Computed values

1. ThSb, (110) film, about 11 Å thick, with Gd for the outermost Th: HSE06 E_vac − EF 3.92 eV
2. (010)-oriented La2ZnSi surface in #11, 6.2 Å thick film: r²SCAN+SOC (remark: doubtful: it includes the strain energy of another functional's geometry) surface energy γ 1.00 J/m2
3. Nd2CN2O2 in P-3m1: PBEsol magnetic moment 0.86 μB per atom
4. La2YMn4Sn4 in #71: PBEsol (remark: not the ground state) volume per atom 22.1 Å^3/atom
5. (0001)-oriented RhAl3 surface in #194, 3.9 Å thick film: r2SCAN surface energy γ 1.72 J/m2
6. Sc2InF7 in Cmmm, neutral F vacancy (site 2 of 3), 30-atom cell: HSE06 average displacement of first-nearest-neighbor atoms away from the defect site 0.008 Å, maximum change in position of a host atom 0.376 Å
7. In3Se4, sheet: HSE06 DOS near EF (about ±0.4 eV) 0.153 states/eV per atom
8. RbNa2Ag3P2 in #12: r2SCAN (remark: doubtful: the k-mesh, or the interpolation on it, may be too coarse) cell parameter a 9.886 Å, unit-cell edge length b 5.738 Å
9. TiWMoAl9 in #42, Vac_Al[0] center (next to 8 Al, 2 Mo and 2 Ti), supercell size: 36 atoms: HSE06 DOS near EF (about ±0.4 eV) 0.165 states/eV per atom
10. Pt2Al in #62, Mn_Pt center (site 1 of 2), 1 in every 16 substituted: r²SCAN+rVV10 DOS near EF (about ±0.4 eV) 0.319 states/eV per atom, spin polarisation near the Fermi level 0.72 %, M_tot per cell 4.485 μB, largest local spin magnetic moment μ_spin 4.113 μB
11. Fe2CoSnN in #123, Co_Sn[0] center, supercell size: 30 atoms: LDA DOS near EF (about ±0.4 eV) 0.939 states/eV per atom, spin polarisation near the Fermi level -20.46 %, M_tot per cell 24.18 μB, largest local spin magnetic moment μ_spin 1.857 μB
12. Zn4SbPN6 in #8: PBEsol longitudinal sound speed in the polycrystalline material 6.702 km s⁻¹, isotropic aggregate VS 3.611 km s⁻¹, ΘD (elastic) 529.8 K
13. MgH4O2I2 in #12, Te_I center, 1 in every 6 substituted: PBEsol calculated max. energy gap near EF 2.498 eV, calculated occupied-unoccupied gap 0.174 eV
14. TiPtS4 in #164, Pt_i[0] center, supercell size: 24 atoms: rev-vdW-DF2 DOS near EF (about ±0.4 eV) 0.365 states/eV per atom
15. (11-20)-oriented GaAl3AsSb3 surface in #156, 4.3 Å thick film: sX-LDA calculated min. direct gap 1.998 eV
16. BeCd2SeTe2 in #44: HSE06 volume per atom 28.5 Å^3/atom
17. Zr8Se3S in Imm2: r2SCAN volume per atom 21.6 Å^3/atom
18. MgZnSi2O6 in C2/c, (001) surface, 9.9 Å film: r²SCAN+D3(BJ) CBM depth below vacuum 3.73 eV
19. (001)-oriented Ti4In2C surface in #141, 19.1 Å thick film: HSE06 DOS near EF (about ±0.2 eV) 0.705 states/eV per atom
20. Co3Ga4 in #166, Ru_Co center (11-fold site), 1 in every 12 substituted: OFR2 DOS near EF (about ±0.4 eV) 0.705 states/eV per atom
21. Zr2Al3 in #43, W_Zr center, 1 in every 12 substituted: r2SCAN cell parameter a 9.536 Å, unit-cell edge length b 13.81 Å, c 5.528 Å, average distance from the dopant site to its 13 nearest neighbors 3.013 Å, relative change in volume per atom -2.217 %
22. Ti3Al7 in #12: r2SCAN volume per atom 15.7 Å^3/atom
23. γ′-Ni3Al in Pm-3m, Au substituting for Al, 1 in 8: MN15-L DOS near EF (about ±0.4 eV) 0.794 states/eV per atom, spin polarisation near the Fermi level -63.35 %, largest local spin magnetic moment μ_spin 0.427 μB
24. (11-20)-oriented Mo2CrRuN4 surface in #156, 7.0 Å thick film: MS-B86bl (remark: doubtful: it includes the strain energy of another functional's geometry) surface energy γ 1.92 J/m2